First-principles data

| Crystal | Space group | Case | Functional | Remark | Result |
|---|---|---|---|---|---|
| chalcopyrite AlInAs2 | - | Al_{i} defect | hybrid DFT (HSE06) | - | (0/-) defect level above the top of the valence band 1.56 eV; (0/-) defect level below the bottom of the conduction band 0.08 eV |
| Ba2ScSbO6 | Fm-3m | K on Ba's site | DD-RSH-CAM | further charges may be stable | (+/0) defect level above the top of the valence band 1.19 eV; (+/0) defect level below the bottom of the conduction band 5.65 eV |
| amorphous Si94La6 oxynitride with 70% N | - | - | r2SCAN+U with HSE06's shift | a learned potential made the glass | theoretical Tauc gap energy ET 4.536 eV; refractive index (633 nm) 1.900 |
| RhK2O3 | P63/mcm | - | r2SCAN shifted to the HSE06 gap | - | theoretical offset of the absorption onset above the band gap 0.01 eV; direct absorption onset at α = 10 μm⁻¹ 1.67 eV; limiting efficiency of a 0.5-micrometre-thick solar cell based on the direct absorption spectrum 29.4 % |
| Tl(0001)/monolayer PbI2 contact | - | - | r2SCAN+rVV10 with HSE06 band edges | this method failed a lab check: a barrier's change between two contacts, against spectra | electron barrier height -0.546 eV |
| Al3Co8Cr4Ge | R-3m | - | r2SCAN + spin-orbit coupling | - | magnetocrystalline anisotropy constant 0.012 MJ/m³; anisotropy energy E_ani 0.0011 meV per magnetic atom; anisotropy field 0.035 T; magnetic hardness parameter 0.15; theoretical maximum energy product 22 kJ/m³ |
| RuCoCa2O6 | P-1 | - | r2SCAN+U | - | unsigned quadrupole coupling constant (QCC) of Co 148 MHz; highest zero-field quadrupole resonance frequency of the Co nuclei 31.7 MHz; main component Vzz of the EFG tensor at Ru 4.50 ×10²¹ V/m²; asymmetry parameter of the electric field gradient at Ru 0.39; unsigned quadrupole coupling constant (QCC) of Ru 50.1 MHz; highest zero-field quadrupole resonance frequency of the Ru nuclei 14.6 MHz |
| CsPt(SO4)2 | P-1 | - | DFT (r2SCAN) | - | CV,m at 50 K 60 J/(mol K); CV,m at 100 K 103 J/(mol K); CV,m at 200 K 161 J/(mol K); CV,m at 298 K 200 J/(mol K); CV,m at 600 K 259 J/(mol K); CV,m at 1000 K 283 J/(mol K) |